Calculations on CdZnTiSe<sub>4</sub> in No. 82 with HSE06 yield a mass density of 4.784 g/cm³, an avg. NN distance r<sub>NN</sub> of 2.442 Å, a cell length a of 5.793 Å, a cell parameter along the c axis of 11.20 Å and a mean bond length between the Ti site and its 4 nearest neighbours of 2.391 Å.

With r2SCAN+rVV10, we obtain for FeCo<sub>4</sub>Pt in No. 191 (sheared by +3% between the [0001] and [11-20] axes) a magnetic moment per atom of 1.79 Bohr magnetons per atom.

Calculations on ZrNiGe<sub>2</sub> in No. 129 with LDA yield a near-Fermi-level density of states (DOS, window half-width ≈ 0.2 eV) of 0.621 states/eV per atom.

Calculations on In7AlP8 in Amm2 with LDA (remark: doubtful: it includes the strain energy of another functional's geometry) yield a formation energy from the elements of -0.26 eV atom⁻¹.

Calculations on B19 MoPt (ε_[100] = +1%, uniaxial) with PBEsol yield a near-Fermi-level density of states (DOS, window half-width ≈ 0.2 eV) of 0.742 states/eV per atom, an average Fermi velocity of 3.757 10⁵ m/s, an energy relative to the unstrained structure of 2.337 meV per atom and a uniaxial stress (tension positive) of 5.011 GPa.

Calculations on TiZrTaSe<sub>6</sub> in No. 156 ((0001) in-plane biaxial strain of -3%) with PBEsol+DMFT yield a maximum PM-phase persistent d-shell moment of 0.060 μ_B, a largest equal-time local magnetic moment of any d shell of 1.480 μ_B and a m*/m<sub>band</sub> of 1.030.

Calculations on Co<sub>6</sub>Pd<sub>2</sub>FeNi in No. 38 with PBEsol yield a volume per atom of 11.5 A^3/atom.

Calculations on FeAu<sub>8</sub> in No. 139 with MACE-MPA-0 (machine-learned potential) (remark: without LO-TO splitting) yield a maximum zone-center phonon frequency (no LO-TO splitting) of 128 cm-1.